P63/mcm Ti5Si3(10-10) on P-4m2 InGaAs2(100) [zincblende (110)]
functional: r2SCAN+rVV10 with HSE06 band edges
remark: this method failed a lab check: a barrier's change between two metals on one substrate
electron barrier: 0.06 eV
hole barrier: 0.50 eV